- cubic boron arsenide (space group No. 216), (001) plane strained biaxially by +1%: SevenNet-l3i5 (machine-learned potential) strain energy Es 1.627 meV per atom, half-trace of the in-plane stress tensor (compression negative) 1.865 GPa
- MgZn3O4 (space group R3m), -1.5% biaxial strain in the (10-10) plane, other dimensions held: rigid-ion Morse (force field) strain energy Es 5.540 meV per atom, half-trace of the in-plane stress tensor (compression negative) -5.194 GPa
- rhombohedral FePtNi2 (space group No. 166), uniaxial strain ε = +0.5% along [0001]: EAM (force field) strain energy Es 0.199 meV per atom, uniaxial tensile stress (negative in compression) 1.054 GPa
- rhombohedral Ge7Si3 (space group No. 160), uniaxial strain ε = +1.5% along [0001]: PET-OMat-S (machine-learned potential) strain energy Es 2.150 meV per atom, uniaxial tensile stress (negative in compression) 2.013 GPa
- monoclinic Y2TaNbO8 (space group No. 5), (010) biaxial strain, ε∥ = +2.25%, ε⊥ = 0: MACE-MPA-0 (machine-learned potential) strain energy Es 14.15 meV per atom, half-trace of the in-plane stress tensor (compression negative) 7.427 GPa
- trigonal InGa3SeS3 (space group No. 156), uniaxial strain ε = -2% along [0001]: PBEsol+D3(BJ) strain energy Es 1.831 meV per atom, uniaxial tensile stress (negative in compression) -1.237 GPa
- CuHfF6 (space group P-1), +4.5% shear strain between [100] and [010]: PET-MAD-S 1.6 (machine-learned potential) (remark: doubtful) strain energy Es 2.196 meV per atom, τ 1.170 GPa
- monoclinic YScTa2O8 (space group No. 3), (001) plane strained biaxially by +0.5%: PBEsol strain energy Es 0.364 meV per atom, half-trace of the in-plane stress tensor (compression negative) 1.263 GPa
- orthorhombic CdZn2HgSe2Te2 (space group No. 35), +4.5% shear deformation between [010] and [100]: PBE strain energy Es 2.062 meV per atom, τ 0.498 GPa
- ZrNBr, sheet, -2% biaxial strain in its plane: SevenNet-l3i5+D3(BJ) (machine-learned potential) strain energy Es 9.468 meV per atom, mean in-plane stress (σxx + σyy)/2 (negative in compression) -3.123 N/m
- hexagonal InGaSe2 (space group No. 187), (0001) plane strained biaxially by +1.6%: PET-OMAD-S+D3(BJ) (machine-learned potential) strain energy Es 3.736 meV per atom, half-trace of the in-plane stress tensor (compression negative) 1.461 GPa
- orthorhombic Pb2ZrSnO6 (space group No. 25), under uniaxial strain of +1.5% in the [100] direction, other dimensions fixed: PBE strain energy Es 1.989 meV per atom, uniaxial tensile stress (negative in compression) 3.221 GPa
- rock-salt LiCl (space group Fm-3m), +2.4% biaxial strain in the (110) plane, other dimensions held: PET-OMAD-S (machine-learned potential) strain energy Es 4.498 meV per atom, half-trace of the in-plane stress tensor (compression negative) 1.772 GPa
- rhombohedral FeIr (space group No. 166), (0001) biaxial strain, ε∥ = +3%, ε⊥ = 0: PET-OMat-S (machine-learned potential) strain energy Es 6.955 meV per atom, half-trace of the in-plane stress tensor (compression negative) 5.574 GPa
- monoclinic Cd3ZnS2Se2 (space group No. 6), under uniaxial strain of +1.5% in the [010] direction, other dimensions fixed: Stillinger-Weber (force field) strain energy Es 1.976 meV per atom, uniaxial tensile stress (negative in compression) 1.679 GPa
- spinel MgRh2O4, uniaxial strain ε = -2% along [001]: PBEsol strain energy Es 1.433 meV per atom, uniaxial tensile stress (negative in compression) -1.895 GPa